Calculated properties

r2SCAN with semicore states gives an O atom (bonded to 2 In, 1 Ga and 1 Zn at 1.92 to 2.31 Å) in low-density a-InGaZnO4 model with ρ = 5.53 g·cm⁻³ (defect-free, quenched sample 2) (remark: such values missed their lab check; a learned potential made the glass) a ¹⁷O C_Q of 4.06 MHz.